Calculated properties

1. amorphous InGaZnO4 (cooled at 270 K/ps), Ga atom (neighbours O at 1.84, 1.85, 1.85 and 1.90 Å; nearest metal Ga at 3.05 Å; 4.12 Å from the defect) at an O vacancy (charge +1; the missing O was bonded to 1 In, 1 Ga and 2 Zn; nearest metals Ga at 1.6 Å, Zn at 2.1 Å, In at 2.3 Å, Zn at 2.7 Å and Ga at 3.4 Å): LAK on r2SCAN geometries (remark: a learned potential made the glass; the structure isn't a minimum in HSE06; this form is never the stable one in HSE06) s-channel spin population in the atom's projector augmented-wave sphere 0.003 electrons, α minus β p-electron population in the atom's PAW sphere 0.006 electrons, on-site d spin population (PAW sphere) 0.002 electrons
2. MgAuGa in P6̄2m, hexagonal, r2SCAN structure: DFT-HSE06 ρλ along the a axis at constant λ 15.4 ×10⁻¹⁶ Ω m², ρ₀λ product along c (constant mean free path approximation) 11.9 ×10⁻¹⁶ Ω m², ρλ (constant λ, from direction-averaged σ) 14.0 ×10⁻¹⁶ Ω m²
3. Fe in Im3̄m, cubic, interstitial carbon, ferromagnetic, most stable site, C next to 6 Fe: RPBE C LVM energy (lowest of 3 modes, fixed host) 59 meV, C LVM energy (middle of 3 modes, fixed host) 59 meV, energy of the highest of the three local vibrational modes of C in a frozen host lattice 106 meV
4. gas-phase reaction Al(CH3)3 + SiH3NHSiH3 → Al(N(SiH3)2)(CH3)2 + CH4, second reactant: a molecular model of an imide bridge; surface modeled: silicon nitride: CCSD(T)//ωB97X-D3(BJ) (remark: not checked against measurements) ΔH‡(298 K) relative to separated reactants on the singlet surface 12.6 kJ/mol
5. CHCO* → CH* + CO* on Mo(110): harmonic transition-state theory on optB88-vdW//rev-vdW-DF2 (remark: the same calculation in rev-vdW-DF2 missed its lab check on barriers) 200 °C forward rate constant, log10(k/s⁻¹) 5.8, 300 °C forward rate constant, log10(k/s⁻¹) 7.1, 400 °C forward rate constant, log10(k/s⁻¹) 8.1, log10 of the reverse rate coefficient in s⁻¹ per surface site at 300 °C, for unit coverages of the reacting species 3.4
6. fully NH-covered TiN(111), with NH on the N sites that continue the bulk lattice, Cl atom (in Cl3Ti; bonded to Ti; accepting an H bond from N; Cl-Ti 2.31 Å; one of 2 alike) of the adsorbed product of the step N-H* + TiCl4 → N-TiCl3* + HCl, coverage 1.08 per nm²: r2SCAN ΔSCF on r2SCAN+rVV10 geometries (remark: not checked against measurements; an idealized termination; the product may have lower forms) ΔBE(Cl 2p3/2) vs. Cl bonded to Ti in TiCl₄(g) (adsorbate-free surface work function Φ added) -5.67 eV, initial-state Cl 2p3/2 chemical shift referenced to Ti-bonded Cl in the free TiCl₄ molecule, after adding the surface's pre-adsorption work function -3.72 eV, Cl 2p3/2 final-state shift (screening part only) vs. Ti-bonded Cl in TiCl₄(g), after adding the adsorbate-free surface work function -1.95 eV
7. w-GaN:La with La at 8.33% of cation sites, (0001) film at +1% biaxial strain, one quasi-random Ga44La4N48 cell, single domain: DFT-r2SCAN (remark: not checked against measurements) piezoelectric stress constant e33 0.98 C m⁻², piezoelectric stress constant e31 -0.35 C m⁻², piezoelectric stress constant e15 -0.28 C m⁻², e31,f piezoelectric coefficient of a substrate-clamped film -0.64 C m⁻²
8. nitrogen incorporated in place of oxygen in an amorphous In-Zn-O network (In-to-Zn ratio of 1 to 2), charge -1, as a nitride ion, with N bonded to Zn at 1.87 Å, Zn at 1.95 Å, In at 2.13 Å, In at 2.20 Å: DFT-r2SCAN (remark: a learned potential made the glass; in a larger cell the conduction band may take its electrons) harmonic wavenumber of the highest localised defect vibration (host immobilised) 655 cm^-1, net atomic charge of that N from Bader analysis -1.53 e
9. the gas-phase dissociative electron attachment e⁻ + C2F5Cl → CF2Cl + CF3⁻, parent molecule: chloropentafluoroethane: PBE0-D3(BJ)//ωB97X-D3(BJ) (remark: not checked against measurements) thermodynamic energy threshold E_thr at 0 K 2.20 eV
10. interstitial Al in densified vitreous SiO₂, charge +1, mean over cells: HSE06 on r2SCAN geometries (remark: not checked against measurements; the glass is a bond-switching model) Em for migration 10 Å away from the lowest-energy site 2.57 eV
11. zinc-blende SiGe in F-43m, C on Si's site next to a vacancy of Si, an ordered alloy, net spin 0 μB at charge 0 and 1 μB at charge -1: DFT-HSE06 (remark: the same atoms are lower as another defect; the spin is unsure; such energies were too low in their lab check) vertical emission energy for recombination of a conduction band electron with the defect in charge state 0 0.50 eV, vertical defect-to-conduction-band transition energy, initial charge -1 0.82 eV, vertical transition energy for radiative hole capture, initial charge state -1 0.27 eV, vertical absorption energy for exciting a valence band electron to the defect at charge 0 0.59 eV
12. pristine ruthenium (0001) substrate, C atom (bonded to 3 H and Al, and to Ru of the surface; one of 2 alike) of intact adsorbed AlMe2Cl, coverage 0.99 per nm²: RPBE ΔSCF on r2SCAN+rVV10 geometries (remark: its lab check passed, but had no case like this; at best metastable, as a reacted form is lower) C 1s BE (vs. EF, one-point calibration to experiment) 283.44 eV
13. hydroxylated wurtzite ZnO(0001) with 5.6 nm⁻² bridging OH, dosed to an adsorbed HCl coverage of 1.8 nm⁻², removal of one surface atom as ZnCl2(g), 1.08 nm² cell: RPBE//r2SCAN+rVV10 (remark: not checked against measurements; a rebuilt layer, which a real surface needn't reach; an upper bound; the polar slab has an unscreened field) energy of removal at the most favourable site found, using surface ligands where any are needed 3.14 eV
14. 4H-SiC in P6₃mc, hexagonal, calcium-for-silicon substitution, on the quasi-cubic site of Si, net spin 1 μB at charge -1 and 0 μB at charge -2: r2SCAN + one-dimensional multiphonon theory with HSE06 coupling (remark: from an extrapolated curve; other routes probably dominate; depends on where the coupling is taken; such values missed their lab check badly, and real capture can be far faster) σp (direct multiphonon, 300 K, q = -2) 7.7e-19 cm²
15. pristine cobalt (0001) substrate, C atom (in C5H5; bonded to H and 2 C, and to Co of the surface; one of 5 alike) of reacted MgCp2 (split into C5H5Mg (on Co) and C5H5 (on Co)), coverage 1.19 per nm²: PBEsol ΔSCF on r2SCAN+rVV10 geometries (remark: not checked against measurements; other products may be lower) core-level C 1s binding-energy shift (relative to C bonded to H, 2 C and Mg in gaseous MgCp2, after adding the adsorbate-free surface's work function) -0.88 eV
16. anatase (TiO₂), magnesium-for-titanium substitution, charge -2, atom: O with 2 Ti at 1.86 to 1.87 Å and 1 Mg at 2.10 Å, 2.1 Å from the defect: r2SCAN ΔSCF (remark: such values missed their lab check) EB(O 1s) − EB(O 1s, perfect crystal) -0.44 eV, initial-state O 1s binding-energy shift with respect to the pristine crystal -0.53 eV, core-hole screening component of the oxygen 1s XPS chemical shift vs. the defect-free crystal 0.09 eV
17. Ta₂Si in I4/mcm, tetragonal, 0.2 at.% excess Ta: RPBE + transition-state theory with r2SCAN vibrations (remark: the same calculation in r2SCAN missed its lab check on diffusion in compounds; a lower path may exist) Ea of the formula-unit net-transport diffusivity (not tracer) at 300 °C, ∥ c 2.21 eV, log10 of the mass-transport (not tracer) diffusion coefficient of whole formula units in cm²/s at 100 °C along the c axis -33.3, log10 of the mass-transport (not tracer) diffusion coefficient of whole formula units in cm²/s at 300 °C along the c axis -22.9, log10 of the mass-transport (not tracer) diffusion coefficient of whole formula units in cm²/s at 400 °C along the c axis -20.0
18. reaction CaCl₂(g) + e⁻ → CaCl⁺(g) + Cl(g) + 2e⁻: B2GP-PLYP-D3(BJ)//ωB97X-D3(BJ) (remark: not checked against measurements) thermodynamic energy threshold E_thr at 0 K 10.85 eV
19. Ti at the coincidence interface of Ru(0001) with β-Si3N4(0001), one solute atom per 1.58 nm², matched at 25:3 surface cells, rotated by 30°, Si3N4 strained by 2.6% and 2.6%: DFT-PBEsol (remark: the same calculation in r2SCAN missed its lab check; an idealized interface, with no sites tried inside the Si3N4) Rice-Wang change in cleavage work per impurity atom (negative when embrittling), impurity left on the Ru side of the cleaved interface 0.64 eV
20. substitutional fluorine impurity (F_O) in amorphous In₂O₃, mean over sites, Fermi level at the conduction band minimum, against ½F2 and ½O2: DFT-r2SCAN (remark: a learned potential made the glass; not checked against measurements; the sites that gave a value needn't be typical; some sites trap no further electrons; some of its traps are shallow in r2SCAN, and may ionise in a larger cell) formation energy in charge state -1 1.01 eV
21. InSb in F-43m, interstitial He at the intrinsic stacking fault on (111), charge 0: r2SCAN (VASP) (remark: not checked against measurements) defect–fault interaction energy at the energetically preferred fault site, negative if attractive -0.106 eV
22. O at the (10-12)[1-210] symmetric tilt grain boundary in hcp Ti, one solute atom per 0.81 nm²: DFT-PBEsol (remark: the same calculation in r2SCAN missed its lab check) lowest segregation energy, referenced to an interstitial site in bulk Ti (negative values favour segregation) -0.08 eV
23. one In adatom on unsupported graphene with a tri-vacancy, at the transition state for passing through: r2SCAN+rVV10 out-of-plane distance from the center plane of the sheet 1.44 Å, electrons lost by In according to Bader charge analysis 0.88 e, Hirshfeld magnetic moment of In 0.56 μ_B, net magnetic moment (spin) 1 μ_B, r_min(In–C) 2.21 Å, deformation energy of the sheet 0.86 eV
24. heavily tellurium-doped Si₃Ge (P-4m2) with 12.5% germanium-site substitution (1.5×10²¹ cm⁻³), ordered alloy, periodic array of neutral dopants, at the undoped r2SCAN lattice, no spin-orbit coupling: LAK on r2SCAN geometries (remark: not checked against measurements) energy of the conduction valley at 0.33 of the way from Γ to Z relative to the band edge (undoped host) 0.156 eV, change on doping in the energy of the conduction valley at 0.33 of the way from Γ to Z relative to the band edge 0.229 eV